Q: What does mTASK give for rhombohedral AlLiS$_{2}$ [R$\bar{3}$m] (in the LiRhS$_{2}$ lattice)?
A: The calculated band gap is 4.29 eV.

Task: estimate the r2SCAN result for rhombohedral Cu$_{3}$Si$_{2}$ [R$\bar{3}$m] (applied [0001]–[1$\bar{1}$00] shear of +2.25%).
Answer: mean distance to the nearest neighbour 2.456 Å, shortest distance from Cu to its first shell of neighbours 2.446 Å and longest distance from Cu to its first shell of neighbours 2.681 Å